First-principles data

1. BaSrGe4 [P-3m1], (01-13) surface: DFT-r2SCAN surface energy γ 0.64 J m⁻²
2. RbSrBr3 [#62], (101) face: DFT-r2SCAN surface energy γ 0.22 J m⁻²
3. YAlB4 [#65], (221) face: DFT-r2SCAN surface energy γ 1.96 J m⁻²
4. Li3WO4(OH) [#1], (01-1) face: DFT-r2SCAN surface energy γ 0.49 J m⁻²